Q: What does DFT-r2SCAN give for Sn substituting for Al at the (211) twin boundary in θ-CuAl2 (one solute atom per 0.74 nm²) (remark: not checked against measurements)?
A: The solute binding energy at the most stable site relative to a substitutional site in bulk CuAl2, negative if bound is -0.12 eV.